Simulation summary

* antiperovskite La3AlN (Pm-3m), r2SCAN structure: PBEsol + Boltzmann transport with a constant mean free path (remark: the same calculation in r2SCAN missed its lab check; without dispersion, so weakly bound layers or chains may lie too far apart) ordinary RH (295 K, B → 0) 0.191 ×10⁻¹⁰ m³/C
* AlBrI2 → AlBrI + I (gas phase): CCSD(T)//ωB97X-D3(BJ) (remark: not checked against measurements) energy required to break the bond at T = 0 K 3.34 eV
* zinc(II) oxide (P63mc), Frank-Shockley partial with b = 1/6⟨20-23⟩, Burgers vector 1/6⟨2-203⟩, line along ⟨11-20⟩, fault plane (0001), lowest core structure found, dipole array with cores 13 Å apart: r²SCAN (remark: not checked against measurements) dislocation core energy per unit length (core radius rc = b), average of the O and Zn cores 0.819 eV/Å, total energy per unit length of dislocation line, E_core + Eel + ESF, O/Zn core average 1.144 eV/Å, pre-logarithmic factor of the dislocation elastic energy 0.358 eV/Å, volume change per unit dislocation length, O/Zn core average -0.2 Å³/Å
* free-standing (0001) film of 4 cation layers cut from layered hexagonal (P63/mmc) GaN, indexed on a 3.3 × 3.3 × 4.7 Å cell, bare: one-shot HSE06 on r²SCAN+rVV10 orbitals and geometries (remark: not checked against measurements; the k-mesh can miss a band edge) bulk-based electron affinity of the surface with the higher vacuum level 2.86 eV, electron affinity from the bulk CBM at the surface with the lower vacuum level 2.83 eV
* gaseous Si(NiPr2)(OMe)3: PBE0-D3(BJ) magnitude of the dipole moment 0.88 D, highest occupied molecular orbital eigenvalue, ε_HOMO -6.26 eV, calculated HOMO-LUMO separation 6.07 eV, zero point energy 853.0 kJ mol⁻¹, molar entropy under standard conditions of pressure, 298 K 606 J/(mol K), harmonic wavenumber of the strongest infrared band 1143 cm^-1
* clean rutile TiO2(110) surface, etch step CCl4(g) → CCl2 (on 1 O) + 2 Cl (each on 1 Ti) (CCl4 breaking its C-Cl bond), 1.15 nm² cell: transition-state theory on RPBE//r²SCAN+rVV10 (remark: not checked against measurements; sensitive to the slab's thickness; the saddle may be that of another motion) log10(rate/s⁻¹) per free site, from the gas at 1 Torr and 25 °C -24.4, log10(rate/s⁻¹) per free site, from the gas at 1 Torr and 250 °C -13.1, log10(rate/s⁻¹) per free site, from the gas at 1 Torr and 600 °C -6.8
* an O vacancy near the interface of amorphous HfO2 on amorphous In2O3, 0.6 Å into the amorphous In2O3 from interface 1, total charge +2, reaction: H in the O vacancy + H on a nearby anion → the vacancy + H2: HSE (remark: one path at one site in one model; the reactants have a lower arrangement; not checked against measurements) forward energy barrier 0.78 eV, energy difference between final and initial states, E_f − Ei 0.57 eV
* Au (Fm-3m), Co on Au's site: GGA-PBEsol (remark: this method missed its lab check) relaxation volume -5.1 Å3, slope of the defect formation energy versus biaxial strain in the (111) plane (tensile positive) 35 meV/%, dE_f/dε (uniaxial stress ∥ [100], tensile ε > 0) 4 meV/%